DFT results

Q: What does PBEsol give for the (010) surface of Hf4Zr2CN5 (C2/m) (14.5 Å film)?
A: The electronic density of states near the Fermi level (within about 0.2 eV) is 0.338 states/eV per atom.